Computed values

We ran MACE-MPA-0+D3(BJ) (machine-learned potential) on a C(O) center (site 1 of 4) in barium zinc oxide (Ba2ZnO3) (#15) (1/12 substitution) and found that its substitution energy is 6.88 eV.
We ran PET-OMat-S (machine-learned potential) on a V(Zn)^{0} center (site 1 of 5) in Mg3Zn5S5Se3 (#156) (64-atom supercell, elemental reference states) and found that its defect formation energy is 2.90 eV.
When lutetium scandium aluminum nitride (Lu3Sc3Al2N) (#42) is calculated with PET-OMAD-S (machine-learned potential), the ΔHf is -0.65 eV per atom.
When a V(Zn)^{0} center (next to 10 Zn) in SrAuZn11 intermetallic (#2) (26 atoms per supercell) is calculated with r2SCAN+SOC, the mean density of states in a window of roughly ±0.4 eV centred on EF is 0.321 states/eV per atom.
When the (110) surface plane of SrPt2In3 intermetallic (#63) (t_film = 13.5 Å) is calculated with r2SCAN+SOC, the mean density of states in a window of roughly ±0.2 eV centred on EF is 0.478 states/eV per atom.
We ran PET-MAD-S 1.6 (machine-learned potential) on FrCdI3 (C2/m) and found that its lowest optical phonon frequency at Γ (imaginary shown as negative) is 19.69 1/cm.
When Ta4Co7RuAl4 intermetallic (#215) is calculated with PET-OMat-S (machine-learned potential), the ΔHf is -0.49 eV per atom.
We ran MACE-MPA-0 (machine-learned potential) on Ti2N (P-31m) and found that its shear modulus (VRH average) is 106.4 GPa, its aggregate Young's modulus Y (VRH) is 270.1 GPa, its elastic stiffness constant C11 is 348.4 GPa, its elastic stiffness constant C12 is 115.7 GPa, its elastic stiffness constant C13 is 113.6 GPa and its elastic stiffness constant C33 is 370.0 GPa.
We ran SevenNet-0 (machine-learned potential) on a Ge(Au)^{0} center (5-fold site) in strontium gold tin germanide (Sr2Au3Sn4Ge) (#115) (30-atom supercell, elemental reference states) and found that its defect formation energy is 0.64 eV.
We ran B3PW91 on a P(In)^{0} center (site 1 of 5) in In5AlP5Sb (#156) (48 atoms per supercell) and found that its calculated widest DOS gap near the Fermi level EF is 0.561 eV and its calculated electronic gap between occupied and empty levels is 0.561 eV.
We ran HISS+SOC on a slab cut parallel to the (11-20) plane of MgIr2Zn6 intermetallic (~7 Å thick ({10-10} of the parent hexagonal lattice), outermost Zn replaced by In) and found that its WF is 4.29 eV.
When a neutral Fe vacancy in Zr2FeNi9 (P4/mmm) (48-atom cell, from the pure elements) is calculated with r²SCAN, the defect formation energy is 1.93 eV.
When the (111) surface plane of cubic diamond (C) (H-terminated 6.2 Å slab) is calculated with HSE, the EA is 0.66 eV.
When Ca2AgIn5 (I4/mmm) is calculated with r²SCAN, the a is 6.509 Å and the c lattice constant is 9.326 Å.
We ran mBEEF on a Ga(Al) center in TiRuRhAl intermetallic (#216) (1/8 substitution) and found that its mean density of states in a window of roughly ±0.4 eV centred on EF is 0.111 states/eV per atom.
We ran HSE12s on the (100) Zn5S2Te3 surface (#119) (t_film = 4.1 Å) and found that its calculated energy band gap is 2.62 eV.
We ran HSE on the (100) surface of MgMo2Si2 (P4/mbm) (6.6 Å film) and found that its mean density of states in a window of roughly ±0.2 eV centred on EF is 0.598 states/eV per atom.
When a neutral K-on-Fr antisite in Fr2KYBr6 (Fm-3m) (40-atom cell) is calculated with SOGGA, the calculated widest DOS gap near the Fermi level EF is 4.062 eV and the calculated electronic gap between occupied and empty levels is 4.062 eV.
When HfZr5In8 intermetallic (#65) is calculated with PET-MAD-S 1.6 (machine-learned potential), the speed of sound (shear waves, polycrystal) is 2.431 km s⁻¹ and the θD from the mean sound velocity is 280.7 K.
When a Li(Bi) center in Bi2Si3O9 (#176) (1/4 substitution) is calculated with GGA-PBEsol, the substitution energy is 2.46 eV.
We ran r²SCAN on the (10-11) surface of V2WMo2 (R-3m) (3.6 Å film) and found that its WF is 3.73 eV.
When Se substituting for S (site 2 of 3) in Ag2HgSnS4 (Pmn21) (1 in 16) is calculated with r²SCAN, the a is 8.078 Å, the b is 7.244 Å, the c lattice constant is 6.816 Å, the average nearest-neighbor distance at the 4-coordinate dopant site is 2.638 Å and the relative change in volume per atom is 0.766 %.
When the (100) surface plane of Y3Pd2 intermetallic (#127) (t_film = 11.5 Å) is calculated with optB88-vdW, the mean density of states in a window of roughly ±0.2 eV centred on EF is 1.000 states/eV per atom.
We ran r²SCAN on Li8ZnCdN4 (P2/m) and found that its conduction-band effective mass is 0.59 m0.
When a neutral N vacancy in zinc-blende GaN (F-43m) (32-atom cell, Ga-rich) is calculated with PET-OMat-S+D3(BJ) (machine-learned potential), the defect formation energy is 1.69 eV.
We ran PET-MAD-S 1.6 (machine-learned potential) on CsKSr2STe2 (#8) and found that its mean atomic volume is 40.0 Å^3/atom.
When S substituting for As in rock-salt InAs (Fm-3m) (1 in 16) is calculated with DFT-LDA, the substitution energy is -1.37 eV.
When a V(Ru)^{0} center in MgNbRuIr intermetallic (#216) (32 atoms per supercell) is calculated with r²SCAN, the average nearest-neighbor outward relaxation at the defect site is -0.061 Å and the largest host-atom relaxation distance is 0.094 Å.
When Cu substituting for Zn (site 1 of 2) in Cd2Zn3O5 (Imm2) (1 in 9) is calculated with r²SCAN, the calculated electronic gap between occupied and empty levels is 0.028 eV.
When the (10-10) surface plane of cesium indium bismuth iodide (Cs2InBiI6) (#148) (t_film = 7.7 Å) is calculated with DFT-LDA, the EA is 4.22 eV.
When the (001) surface of SnO2 (Fd-3m) (6.7 Å film) is calculated with rigid-ion Morse (force field), the specific surface energy is 1.31 J/m².
We ran GGA-PBEsol on a slab cut parallel to the (100) plane of PdAuAg intermetallic (thickness ≈ 9 Å, indices referred to the ordered cell, Cd substituted for the outermost Ag) and found that its WF is 4.79 eV.